DFT results

Within hybrid DFT (HSE06), Zn$_{2}$GeTe$_{4}$ [I$\bar{4}$2m] is found to have a calculated minimum vertical band gap of 1.802 eV and a hole conductivity effective mass (directional harmonic mean) of 0.387 m_e.
Within BLYP, the (100) Al$_{3}$PAs$_{2}$ surface [I$\bar{4}$m2] (6.0-Å-thick slab) is found to have a calculated minimum vertical band gap of 0.645 eV.
Within DFT-LDA, the (100) surface of FrCuO [Cmcm] (15.2 Å film) is found to have a calculated minimum vertical band gap of 0.590 eV.
A two-dimensional crystal of Mo$_{2}$S$_{3}$Se [Pmc2$_{1}$] (3-layer slab) was studied in rVV10, where its calculated minimum vertical band gap equals 0.792 eV.
YCuSe$_{2}$ [P3m1] was studied in AM05, where its calculated minimum vertical band gap equals 1.628 eV.
Cd$_{4}$ZnS$_{4}$Te [I$\bar{4}$m2] was studied in DFT (PBEsol), where its calculated minimum vertical band gap equals 0.475 eV.
Within PBEsol+D3, the (10-10) surface of wurtzite LiBr [P63mc] (7.2 Å film) is found to have a calculated minimum vertical band gap of 5.027 eV. Experiment gives bulk LiBr (Fm-3m) a band gap of 7.9 eV.
the (0001) Ba$_{3}$AlN$_{3}$ surface [P6$_{3}$/m] (11.1-Å-thick slab) was studied in HISS, where its calculated minimum vertical band gap equals 1.798 eV.
The (010) surface of MgCdS2 [Pmc21] (21.1 Å film) was studied in hybrid DFT (HSE06), where its calculated minimum vertical band gap equals 3.243 eV.
the (110) Hg$_{2}$SeTe surface [Pmn2$_{1}$] (4.0-Å-thick slab) was studied in optB88-vdW, where its calculated minimum vertical band gap equals 2.366 eV.
A (010) thin film of Cs$_{2}$Se (approximately 10 Å thick) was studied in DFT-LDA, where its calculated minimum vertical band gap equals 1.853 eV.
LaInOSe$_{2}$ [Aem2] was studied in hybrid DFT (HSE06), where its calculated minimum vertical band gap equals 1.977 eV.